crystal & symmetry & case & method & remark & isotropic hyperfine parameter a for ²⁷Al [MHz] & ²⁷Al anisotropic hyperfine constant b (A∥ = a + 2b) [MHz] \\
\hline
wurtzite AlN & P6$_{3}$mc & pair made of a Ti atom occupying an Al lattice site and an O atom occupying a N lattice site ($\mathrm{Ti_{Al}}$–$\mathrm{O_{N}}$), charge -1, spin 3/2, about C1 symmetry, nucleus: Al with 4 N at 1.81 to 1.90 Å, 3.2 Å from the atom with the most spin & DD-PBE0 on HSE06 geometries & the isotropic part lacks core polarization & 12.5 & 0.78 \\